First-principles data

When P21/c-phase HfO2 with 75% Zr on cation sites, the dopants filling adjacent cation planes in turn, with the plane normal along the polar phase's b axis (no external stress, supercell composition Zr24Hf8O64) is calculated with HSE06 on r2SCAN+rVV10 geometries, the calculated band gap (counting any defect levels) is 5.31 eV. When a Zn atom (bonded to 4 O; 2.51 Å from the defect) at interstitial H (charge -1; as a hydroxyl; nearest metals Zn at 2.5 Å, Ga at 2.6 Å, In at 2.7 Å, Zn at 2.8 Å and Ga at 3.0 Å) in low-density a-InGaZnO4 model with ρ = 5.53 g·cm⁻³ is calculated with LAK on r2SCAN geometries (remark: such values missed their lab check; a learned potential made the glass; the structure isn't a minimum in HSE06; metals trap two of the electrons, and in HSE06 such forms are almost never as stable as charge +1; includes a lasting rearrangement of the glass), the quadrupole coupling C_Q of ⁶⁷Zn is -14.0 MHz. When Ga on Si's site next to interstitial H in α-quartz SiO2 in P3221 (net spin 1 μB at charge +1 and 0 μB at charge 0) is calculated with r2SCAN (remark: one charge would lose its carrier to a band; depends on the cell's size; this method missed its lab check), the transition level above valence band (+1/0) is -0.16 eV and the transition level below conduction band (+1/0) is 6.77 eV. We ran transition-state theory on rev-vdW-DF2//r2SCAN+rVV10 on the reaction O-H* + Hf(NMe2)4 → O-Hf(NMe2)3* + HNMe2 (Hf(NMe2)4 = tetrakis(dimethylamido)hafnium) at a full inhibitor layer of hexamethyldisilazane (bound by SiMe3(NHSiMe3) + H* → SiC3H9* + SiC3H11N; 2.5 per nm²), less one molecule per cell, on amorphous HfO2 with 6.7 OH per 100 Å² of surface (10 Pa gas pressure, 1.19 nm² cell) (remark: not checked against measurements; from a constrained structure, not a true saddle; one patch of a glass that a learned potential made; the separated products may be too high; the top may be a constrained point on the way into the layer; with estimated vibrations) and found that its log10 of the net rate per site in s⁻¹, ignoring competing reactions (150 °C) is 1.0, its log10 of the net rate per site in s⁻¹, ignoring competing reactions (250 °C) is -0.2 and its log10 of the net rate per site in s⁻¹, ignoring competing reactions (350 °C) is -1.1.